Simulation summary

According to HSE06, a Ga atom occupying a Si lattice site (site 4 of 5) in Ta3Si5C8 [Pm] (1 out of 10) has a density of states within about 0.4 eV of the Fermi level of 0.283 states/eV per atom. At the vdW-DF2 level, a Ta atom occupying a Zr lattice site in Mg2ZrNi9 [R-3m] (1 out of 4) shows a density of states within about 0.4 eV of the Fermi level of 1.001 states/eV per atom. At the r2SCAN+rVV10 level, neutral interstitial Pd in Zr2Pt3PdSi4 [P-4m2] (40 atoms/cell) shows a density of states within about 0.4 eV of the Fermi level of 0.382 states/eV per atom. According to HSE06, YPtGa4 [P21/m] has a density of states within about 0.4 eV of the Fermi level of 0.217 states/eV per atom. According to AM05, Rh7Si [Pmm2] has a density of states within about 0.4 eV of the Fermi level of 1.277 states/eV per atom. According to r2SCAN+D3(BJ)-ATM, a neutral Si-site vacancy (site 2 of 2) in TiMoSi2C4 [P3m1] (32 atoms/cell) has a density of states within about 0.4 eV of the Fermi level of 0.241 states/eV per atom. At the vdW-DF-cx level, Ca5Ir3S6O6 [P-62m] shows a density of states within about 0.4 eV of the Fermi level of 0.590 states/eV per atom, a spin polarisation near the Fermi level of -9.68 % and a largest spin moment on one atom of 0.491 μB. At the v2-sregTM level, a neutral Y-on-In antisite in Y3RhPd2In2Sn [Cm] (27-atom cell) shows a density of states within about 0.4 eV of the Fermi level of 0.606 states/eV per atom. According to r2SCAN, an As atom occupying a Co lattice site in L21 MnCo2Ge (with 6.25% arsenic) has a density of states within about 0.4 eV of the Fermi level of 0.372 states/eV per atom, a spin polarisation near the Fermi level of 35.16 %, a net spin moment of the cell of 42.14 μB and a largest spin moment on one atom of 3.362 μB. According to r2SCAN, Ti2MoIr3Si3 [Amm2] has a density of states within about 0.4 eV of the Fermi level of 0.659 states/eV per atom. At the GAM level, Sr2Zn3SnGe4 [P-4m2] shows a density of states within about 0.4 eV of the Fermi level of 0.254 states/eV per atom. According to HSE06, a Ca atom occupying a La lattice site in LaScZn2 [P4/mmm] (1 out of 8) has a density of states within about 0.4 eV of the Fermi level of 0.690 states/eV per atom. At the r2SCAN+rVV10 level, Mo2Ru3Ni [Cm] shows a density of states within about 0.4 eV of the Fermi level of 0.972 states/eV per atom. According to r2SCAN+SOC, a Ge atom occupying a Ga lattice site in Ti10Ga6C [P-31m] (1 out of 18) has a density of states within about 0.4 eV of the Fermi level of 0.836 states/eV per atom. At the r2SCAN+SOC level, a Pb atom occupying a Bi lattice site in HfZrBi [Pnma] (1 out of 8) shows a density of states within about 0.4 eV of the Fermi level of 0.760 states/eV per atom. According to HSE03, a neutral interstitial O atom in Hf7ZrN6 [Pm] (28 atoms/cell) has a density of states within about 0.4 eV of the Fermi level of 0.277 states/eV per atom. According to HISS, TiNbMo6 [Amm2] has a density of states within about 0.4 eV of the Fermi level of 0.534 states/eV per atom. At the OFR2 level, an Au atom occupying an Ag lattice site in Zr5AgSn3 [P63/mcm] (1 out of 4) shows a density of states within about 0.4 eV of the Fermi level of 0.750 states/eV per atom. At the r2SCAN level, Ba3Sc2ZrO9 [P-3m1] shows a density of states within about 0.4 eV of the Fermi level of 0.802 states/eV per atom. According to AM05, MgLuScB6 [P-6m2] has a density of states within about 0.4 eV of the Fermi level of 0.255 states/eV per atom. At the HSE06 level, Ti6PtGe2 [P-62m] shows a density of states within about 0.4 eV of the Fermi level of 0.668 states/eV per atom. At the HSE12 level, PtPd2Cu9 [P4/mmm] shows a density of states within about 0.4 eV of the Fermi level of 0.221 states/eV per atom. According to HISS, a neutral Zn-site vacancy (next to 6 Sc and 3 Zn) in ScZn2 [P-62m] (27 atoms/cell) has a density of states within about 0.4 eV of the Fermi level of 0.412 states/eV per atom. At the GFN1-xTB (tight binding) level, neutral Si on the Ge site (site 4 of 7) in Ge7Si2C3 [Cm] (36 atoms/cell) shows a density of states within about 0.4 eV of the Fermi level of 0.068 states/eV per atom.